Computed values

DFT (PBEsol) run on P42/nmc-phase Hf₀.₅Zr₀.₅O₂ with 6.25% Si cation substitution and uncompensated vacancies on 1.56% of the O sites, stress-free, one quasi-random Hf15Zr15Si2O63 cell (remark: not checked against measurements; the tetragonal cell is distorted, and is tetragonal only on average; the cell is held, and may deform if free) finished: mean optical permittivity = 5.47
DFT (PBEsol) run on tetragonal (P42/nmc) ZrO2 with Al on 12.5% of the cation sites and F on 6.25% of the anion sites, stress-free, one quasi-random Zr28Al4O60F4 cell (remark: not checked against measurements; the tetragonal cell is distorted, and is tetragonal only on average) finished: mean optical permittivity = 5.15
DFT (PBEsol) run on P42/nmc tetragonal ZrO₂ containing 6.25% lanthanum and 6.25% tantalum on the metal sites, stress-free, one quasi-random Zr28La2Ta2O64 cell (remark: not checked against measurements) finished: mean optical permittivity = 5.57
DFT-LDA run on Ga/Ta co-substituted Hf₀.₅Zr₀.₅O₂ (monoclinic, P21/c) with cation fractions of 3.12% and 3.12%, respectively, stress-free, one quasi-random Hf15Zr15GaTaO64 cell (remark: not checked against measurements) finished: mean optical permittivity = 5.17
r2SCAN meta-GGA run on P42/nmc tetragonal ZrO₂ containing 12.5% yttrium and 6.25% tungsten on the metal sites, stress-free, one quasi-random Zr26Y4W2O64 cell (remark: not checked against measurements; the tetragonal cell is distorted, and is tetragonal only on average) finished: mean optical permittivity = 4.99
r2SCAN+rVV10 run on Pca2₁ ZrO₂ with Lu on 6.25% and Ta on 6.25% of the cation sites, stress-free, one quasi-random Zr28Lu2Ta2O64 cell (remark: not checked against measurements) finished: mean optical permittivity = 5.05
r2SCAN meta-GGA run on tetragonal (P42/nmc) phase of HfO₂ doped with Al on 6.25% of cation sites, with 1.56% of the O sites vacant for charge compensation, clamped to the polar phase's (001) plane at -3% biaxial strain, in its own lowest orientation, one quasi-random Hf30Al2O63 cell (remark: not checked against measurements; the tetragonal cell is distorted, and is tetragonal only on average) finished: mean optical permittivity = 4.60
DFT (PBEsol) run on tetragonal (P42/nmc) Hf0.5Zr0.5O2 with Zn on 3.12% of the cation sites and compensating vacancies on 1.56% of the O sites, clamped to the polar phase's (111) plane at 0% biaxial strain, in its own lowest orientation, one quasi-random Zr16Hf15ZnO63 cell (remark: not checked against measurements) finished: mean optical permittivity = 5.32
r2SCAN meta-GGA run on tetragonal (P42/nmc) phase of Hf₀.₅Zr₀.₅O₂ doped with Ga on 12.5% of cation sites, with 3.12% of the O sites vacant for charge compensation, clamped to the polar phase's (001) plane at 0% biaxial strain, in its own lowest orientation, one quasi-random Hf14Zr14Ga4O62 cell (remark: not checked against measurements; the tetragonal cell is distorted, and is tetragonal only on average) finished: mean optical permittivity = 4.72
r2SCAN meta-GGA run on Pca2₁ Hf₀.₅Zr₀.₅O₂ with 12.5% C on the cation sites, stress-free, one quasi-random Hf14Zr14C4O64 cell (remark: not checked against measurements) finished: mean optical permittivity = 4.54
DFT (PBEsol) run on Pca2₁ ZrO₂ with La on 6.25% and Mo on 3.12% of the cation sites, stress-free, one quasi-random Zr29La2MoO64 cell (remark: not checked against measurements) finished: mean optical permittivity = 5.61
r2SCAN meta-GGA run on O-deficient, In-doped monoclinic HfO₂ (P21/c), 18.8% of cation sites holding In and 4.69% of O sites empty for charge neutrality, stress-free, one quasi-random Hf26In6O61 cell (remark: not checked against measurements) finished: mean optical permittivity = 4.41
HSE06 hybrid DFT run on tetragonal (P42/nmc) ZrO2 with Al on 6.25% of the cation sites, Ce on 3.12% of the cation sites and compensating vacancies on 1.56% of the O sites, stress-free, one quasi-random Zr29Al2CeO63 cell (remark: not checked against measurements; the tetragonal cell is distorted, and is tetragonal only on average) finished: mean optical permittivity = 4.61
DFT (PBEsol) run on tetragonal (P42/nmc) phase of Hf₀.₅Zr₀.₅O₂ doped with Sc on 6.25% of cation sites, with 1.56% of the O sites vacant for charge compensation, clamped to the polar phase's (001) plane at -2% biaxial strain, in its own lowest orientation, one quasi-random Hf15Zr15Sc2O63 cell (remark: not checked against measurements) finished: mean optical permittivity = 5.37
DFT-LDA run on tetragonal (P42/nmc) phase of Hf₀.₅Zr₀.₅O₂ doped with Ca on 3.12% of cation sites, with 1.56% of the O sites vacant for charge compensation, clamped to the polar phase's (001) plane at -2% biaxial strain, in its own lowest orientation, one quasi-random Zr16Hf15CaO63 cell (remark: not checked against measurements) finished: mean optical permittivity = 5.35
DFT (PBEsol) run on monoclinic (P21/c) Hf0.5Zr0.5O2 with S on 3.12% of the anion sites, stress-free, one quasi-random Hf16Zr16O62S2 cell (remark: not checked against measurements) finished: mean optical permittivity = 5.42
r2SCAN meta-GGA run on P42/nmc tetragonal ZrO₂ containing 12.5% yttrium and 6.25% molybdenum on the metal sites, stress-free, one quasi-random Zr26Y4Mo2O64 cell (remark: not checked against measurements; the tetragonal cell is distorted, and is tetragonal only on average) finished: mean optical permittivity = 5.04
DFT-LDA run on tetragonal (P42/nmc) HfO2, clamped to the polar phase's (101) plane at +1% biaxial strain, in its own lowest orientation (remark: not checked against measurements) finished: mean optical permittivity = 5.21
DFT-LDA run on tetragonal (P42/nmc) phase of HfO₂ doped with Sr on 3.12% of cation sites, with 1.56% of the O sites vacant for charge compensation, clamped to the polar phase's (111) plane at +1% biaxial strain, in its own lowest orientation, one quasi-random Hf31SrO63 cell (remark: not checked against measurements; the tetragonal cell is distorted, and is tetragonal only on average) finished: mean optical permittivity = 5.09
r2SCAN meta-GGA run on Pca2₁ HfO₂ with Gd on 3.12% and Ta on 3.12% of the cation sites, stress-free, one quasi-random Hf30GdTaO64 cell (remark: not checked against measurements) finished: mean optical permittivity = 4.73
HSE06 hybrid DFT run on t-phase (P42/nmc) ZrO₂ with Y and Ti dopants on 12.5% and 6.25% of the cation sites and compensating vacancies on 3.12% of the O sublattice, stress-free, one quasi-random Zr26Y4Ti2O62 cell (remark: not checked against measurements; the tetragonal cell is distorted, and is tetragonal only on average; the cell is held, and may deform if free) finished: mean optical permittivity = 4.64
HSE06 hybrid DFT run on tetragonal (P42/nmc) Hf0.5Zr0.5O2 with Gd on 6.25% of the cation sites, Sc on 6.25% of the cation sites and compensating vacancies on 3.12% of the O sites, stress-free, one quasi-random Hf14Zr14Gd2Sc2O62 cell (remark: not checked against measurements; the tetragonal cell is distorted, and is tetragonal only on average) finished: mean optical permittivity = 4.50
r2SCAN+rVV10 run on Si-doped monoclinic Hf₀.₅Zr₀.₅O₂ (P21/c) with 3.12% of cation sites substituted, stress-free, one quasi-random Zr16Hf15SiO64 cell (remark: not checked against measurements) finished: mean optical permittivity = 4.69
r2SCAN meta-GGA run on polar Pca2₁ ZrO₂ containing Sb on 6.25% of cation sites together with compensating O-site vacancies on 1.56% of O sites, stress-free, one quasi-random Zr30Sb2O63 cell (remark: not checked against measurements) finished: mean optical permittivity = 5.15